Calculated properties

We ran hybrid DFT (HSE06) on the Oᵢ defect in Ge₄S₃Se in P1̄ (ordered phase of the alloy) and found that its distance from the O atom to its nearest neighbour, Ge (charge 0) is 1.72 Å and its distance from the O atom to its nearest neighbour, Ge (charge -2) is 1.93 Å.